1. AgTa2Te4 (Pm, no. 6), (10-1)-oriented surface: the study of adsorption in HSE06+D4 (starting from r²SCAN+rVV10's structures) (remark: on one of two sides that nearly tie) adsorption energy of CO by HSE06+D4 -1.40 eV
2. Hg3BeTe4 (I-42m), (102) surface, slab: large: the study of adsorption in HSE06+D4 (starting from r²SCAN+rVV10's structures) adsorption energy of CO by HSE06+D4 -0.81 eV
3. Tl6SnBr8 (R-3, no. 148), (0001)-oriented surface: the study of adsorption in HSE06+D4 (starting from r²SCAN+rVV10's structures) adsorption energy of CO by HSE06+D4 -0.19 eV
4. chalcopyrite CdSnP2 (I-42d), (001) surface: the study of adsorption in HSE06+D4 (starting from r²SCAN's structures) adsorption energy of CO by HSE06+D4 -0.32 eV
5. Mo2Be3B2 (Cmmm, no. 65), (010)-oriented surface: the study of adsorption in HSE06+D4 (starting from r²SCAN's structures) (remark: on one of two sides that nearly tie) adsorption energy of CO by HSE06+D4 -1.36 eV
6. Zr2MoPd (Fm-3m, no. 225), (110)-oriented surface: the study of adsorption in HSE06+D4 (starting from r²SCAN's structures) adsorption energy of CO by HSE06+D4 -2.869 eV
7. Y6Pd2C (P2_1/c, no. 14), (011)-oriented surface: the study of adsorption in HSE06+D4 (starting from r²SCAN's structures) adsorption energy of CO by HSE06+D4 -2.84 eV
8. Ag2SnTe2Se (Cmc21), (100) surface: the study of adsorption in HSE06+D4 (starting from r²SCAN+rVV10's structures) adsorption energy of CO by HSE06+D4 -0.21 eV
9. Ta4Nb3W (P4/mmm, no. 123), (110)-oriented surface: the study of adsorption in HSE06+D4 (starting from r²SCAN's structures) adsorption energy of CO by HSE06+D4 -3.54 eV
10. MoGeAs (C2/m, no. 12), (20-1)-oriented surface: the study of adsorption in HSE06+D4 (starting from r²SCAN's structures) adsorption energy of CO by HSE06+D4 -1.67 eV
11. ordered Mg0.25Zn0.75O (Pmn2_1, no. 31), (230)-oriented surface, slab: large: the study of adsorption in HSE06+D4 (starting from r²SCAN's structures) adsorption energy of CO by HSE06+D4 -0.51 eV
12. RbNb6Se8 (P-3, no. 147), (10-10)-oriented surface: the study of adsorption in HSE06+D4 (starting from r²SCAN+rVV10's structures) adsorption energy of CO by HSE06+D4 -2.62 eV
13. Na2AgGdBr6 (R-3, no. 148), (10-11)-oriented surface: the study of adsorption in HSE06+D4 (starting from r²SCAN+rVV10's structures) adsorption energy of CO by HSE06+D4 -0.347 eV
14. ordered Hg0.8Cd0.2Te0.2Se0.8 (R3m, no. 160), (11-20)-oriented surface, slab: large: the study of adsorption in HSE06+D4 (starting from r²SCAN+rVV10's structures) adsorption energy of CO by HSE06+D4 -0.31 eV
15. Ag2CdSnTe4 (I-4, no. 82), (100)-oriented surface, slab: large: the study of adsorption in HSE06+D4 (starting from r²SCAN's structures) adsorption energy of CO by HSE06+D4 -0.43 eV
16. KSbSe2 (P-1, no. 2), (010)-oriented surface: the study of adsorption in HSE06+D4 (starting from r²SCAN+rVV10's structures) adsorption energy of CO by HSE06+D4 -0.13 eV
17. CuHg2AlTe4 (Pmn21), (010) surface, slab: large: the study of adsorption in HSE06+D4 (starting from r²SCAN's structures) adsorption energy of CO by HSE06+D4 -0.17 eV
18. AgSn2Te3 (P-3m1, no. 164), (01-12)-oriented surface, slab: large: the study of adsorption in HSE06+D4 (starting from r²SCAN+rVV10's structures) adsorption energy of CO by HSE06+D4 -0.19 eV
19. Sr2Pd3Sb3 (Immm), (001) surface: the study of adsorption in HSE06+D4 (starting from r²SCAN's structures) adsorption energy of CO by HSE06+D4 -0.48 eV
20. beta1-K2UF6, (10-11)-oriented surface: the study of adsorption in HSE06+D4 (starting from r²SCAN+rVV10's structures) adsorption energy of CO by HSE06+D4 -0.24 eV
21. Ti3Mo3B4 (Amm2, no. 38), (122)-oriented surface: the study of adsorption in HSE06+D4 (starting from r²SCAN's structures) adsorption energy of CO by HSE06+D4 -2.589 eV
22. NbVO5 (Pnma, no. 62), (100)-oriented surface: the study of adsorption in HSE06+D4 (starting from r²SCAN's structures) adsorption energy of CO by HSE06+D4 -0.50 eV
23. Li2PdBr4 (C2/m, no. 12), (20-1)-oriented surface: the study of adsorption in HSE06+D4 (starting from r²SCAN+rVV10's structures) adsorption energy of CO by HSE06+D4 -0.306 eV
24. Ag2HgSiO4 (Fmm2, no. 42), (010)-oriented surface: the study of adsorption in HSE06+D4 (starting from r²SCAN's structures) adsorption energy of CO by HSE06+D4 -1.17 eV